First-principles data

- bare Ru(0001), surface Ru atom (bonded to 9 Ru, and to O of the adsorbate; 0.1 Å above the adsorbate-free surface's top heavy atom; one of 3 alike) beside the adsorbed product of the step RuO4 → RuO3* + O*, coverage 0.99 per nm²: RPBE ΔSCF on r2SCAN+rVV10 geometries (remark: its lab check passed, but had no case like this; the product may have lower forms) Ru 3d5/2 core-electron binding energy (CEBE) from EF on a scale anchored to one measured line 280.03 eV, Ru 3d5/2 CLS relative to the substrate component 0.03 eV